{"formula": "Si2Ti", "sg": "Fddd", "case": "vacancy-mediated In diffusion, Si-site substitutional–vacancy pair, vacancy also on the Si site, a shortest and c longest axis", "xc": "r2SCAN meta-GGA", "remark": "not checked against measurements", "solute-vacancy binding energy (positive if they attract) [eV]": 0.44}
{"formula": "CTi", "sg": "Fm-3m", "case": "vacancy-mediated Si diffusion, on the C sublattice, in a pair with one C vacancy", "xc": "r2SCAN meta-GGA", "remark": "not checked against measurements", "solute-vacancy binding energy (positive if they attract) [eV]": 0.09}
{"formula": "Al2Cu", "sg": "I4/mcm", "case": "vacancy-mediated Ni diffusion, on the Al sublattice, in a pair with one Al vacancy", "xc": "optB86b-vdW on r²SCAN geometries", "remark": "not checked against measurements", "solute-vacancy binding energy (positive if they attract) [eV]": 0.24}
{"formula": "Ti2N", "sg": "P42/mnm", "case": "Mo migration by the vacancy mechanism, on Ti's site, paired with a vacancy of Ti", "xc": "RPBE on r²SCAN geometries", "remark": "not checked against measurements", "solute-vacancy binding energy (positive if they attract) [eV]": 0.21}